Computed values

| Compound | Space group | System | Theory | Remark | Result |
|---|---|---|---|---|---|
| polar orthorhombic (Pca21) Hf0.5Zr0.5O2 with N on 3.12% of the anion sites and compensating vacancies on 1.56% of the O sites | - | biaxially strained (+2%) (111) film, one Hf16Zr16O61N2 special quasi-random supercell, monodomain state, direction 1 the long axis and direction 3 the polar axis, with P measured from fluorite | PBEsol | not checked against measurements | 33 component of the piezoelectric stress tensor e -1.14 C/m²; 31 component of the piezoelectric stress tensor e -2.14 C/m²; 32 component of the piezoelectric stress tensor e -1.65 C/m²; 15 component of the piezoelectric stress tensor e -0.38 C/m²; 24 component of the piezoelectric stress tensor e 0.67 C/m² |
| LaAlO3 in the amorphous state | - | one Ar atom, at one cell's bottleneck, in a ring of 1 Al, 4 La and 5 O atoms, centred 1.65 Å from the nearest atom of the undisturbed glass, closest contact Ar to O 2.60 Å | r²SCAN on r²SCAN+rVV10 geometries | not checked against measurements; a learned potential made the glass; bonds of the glass change | bottleneck energy of the easiest permeation path through the glass, relative to the permeant in vacuum 2.88 eV; percolation barrier for diffusion through the glass, measured from the deepest site 1.79 eV |
| Bi3SbTe6 | R-3m | interstitial Zn, an ordered alloy, in the growth that favours it most, with chemical potentials relative to the elements of -0.85 eV for Zn | r²SCAN+rVV10 with HSE06 band edges | a lower state may be missing; not checked against measurements | E_form at the VBM (q = +2) 0.25 eV; E_form at the VBM (q = 0) 1.23 eV; formation energy for EF in the middle of the band gap 0.95 eV |
| amorphous indium zinc oxide with an atomic In:Zn ratio of 1:3 | - | Zn atom (bonded to 4 O; 2.98 Å from the defect) at an O vacancy holding one H (charge +1; as H on metal; the missing O was bonded to 1 In and 3 Zn; nearest metals Zn at 1.8 Å, Zn at 2.0 Å, In at 2.4 Å, Zn at 2.5 Å and Zn at 3.0 Å) | r2SCAN | such values missed their lab check; a learned potential made the glass | zinc-67 quadrupolar coupling C_Q -17.8 MHz; asymmetry parameter η of the electric field gradient tensor 0.57 |
| Ru substituted at Ni sites of the NiAl(110)/graphene bilayer coincidence interface | - | most compressed Ni lattice site, one substitutional solute per 1.04 nm² of interface, 9:20 surface-cell coincidence, 30° rotation between lattices, graphene strain 0.8% / -1.2% | r²SCAN+rVV10 | not checked against measurements; an idealized interface, with no sites tried inside the graphene | segregation energy relative to a substitutional site in bulk NiAl (negative = favorable segregation) 0.10 eV |
| an extra H atom in amorphous W64B20N16 | - | in one cell, at the highest saddle of the easiest endless path, with nearby atoms W 1.86, B 1.93, W 1.94, W 2.22, W 2.35 Å away, without zero-point energy | PBEsol on rescaled r²SCAN geometries | not checked against measurements; for H in metallic glasses such barriers are mostly above the measured ones; a learned potential made the glass | energy barrier to permeation per permeating atom measured from gas-phase H2 0.54 eV; activation energy for diffusion 0.79 eV |
| O vacancy with 2 neighboring O replaced by 2 N, near the a-HfO2/a-Al2O3 interface | - | a-Al2O3 side of interface 1, d = 0.1 Å | HSE06 | one site in one model; this method missed its lab check | A_iso(14N) of the atom with the highest spin population, q = +3 35.4 MHz |
| (101) surface of α-cristobalite SiO2 with 4.9 Q³ silanols/nm² | - | band of the O-H stretch of OH bonded to Hf (one mode per cell) at the reacting site after the step O-Hf(OMe)3* + H2O → O-Hf(OH)(OMe)2* + MeOH (earlier: Hf(OMe)4 monomer binds at O-H and loses OMe as MeOH), slab model with a cell area of 1.6 nm² | rev-vdW-DF2 | the product may have lower forms | mean bond length ⟨r⟩ of the stretching bonds 0.972 Å |
| hydroxylated α-Al2O3(0001), with 15.3 bridging OH per nm² | - | Al atom (in C2H6AlO; bonded to O and C, and to 2 O of the surface) of the adsorbed product of the step O-AlMe2* + H2O2 → O-AlMe(OMe)* + H2O (earlier: AlMe3 monomer binds at O-H and loses Me as CH4), coverage 0.73 per nm² | r²SCAN ΔSCF on r²SCAN+rVV10 geometries | not checked against measurements; the product may have lower forms | aluminum 2p3/2 core-electron binding energy shift (ΔCEBE) from Al bonded to 3 C in an isolated Al(CH₃)₃ molecule -1.84 eV; initial state contribution to the Al 2p3/2 XPS shift relative to Al bonded to 3 C in trimethylaluminium vapour -0.93 eV; screening part of the Al 2p3/2 shift with respect to Al bonded to 3 C in gaseous trimethylaluminium -0.91 eV |
| TiN(001)/amorphous SiO2/TiN(001) with an excess of 1.7 O atoms nm⁻² | - | O atom (bonded to 1 Si at 1.62 Å, 1 Al at 1.82 Å and 1 Ti at 2.23 Å; bonded to the added Al; 2.2 Å into the amorphous SiO2 from the electrode's outer plane) at Al on N's site (2.0 Å into the amorphous SiO2 from the electrode's outer plane) in a stack | PBEsol ΔSCF on r²SCAN geometries | atoms' shifts narrowly missed their lab check; one small model of the interface; atoms move off their sites | ΔEB(O 1s) relative to the same atom in the defect-free system 1.13 eV; initial-state O 1s binding energy shift relative to the same atom in the defect-free structure 0.88 eV; final-state contribution to the O 1s core-level shift relative to the same atom without the defect 0.25 eV |
| a-InGaZnO4 (cooling rate 3 K/ps) | - | O atom (bonded to 1 In and 2 Ga; 3.41 Å from the defect) at an O vacancy holding one H (charge +1; as H on metal; the missing O was bonded to 1 In, 1 Ga and 1 Zn; nearest metals Zn at 1.8 Å, In at 2.0 Å, Ga at 2.5 Å, Ga at 3.3 Å and In at 3.7 Å) | HSE06 on r²SCAN geometries | such values missed their lab check; a learned potential made the glass | ¹⁷O quadrupolar coupling constant C_Q 5.74 MHz |
| rutile SnO2 | P42/mnm | Hg on Sn's site, charge 0, spin 1, about D2h symmetry, nucleus: O with 2 Sn at 2.04 Å and 1 Hg at 2.13 Å, 2.13 Å from the atom with the most spin, mean of 2 alike | r²SCAN on HSE06 geometries | in a test radical the isotropic part was over 25% off the all-electron value | a_iso(¹⁷O) -39.8 MHz; anisotropic part b of the ¹⁷O hyperfine interaction (A∥ = a_iso + 2b) -16.7 MHz |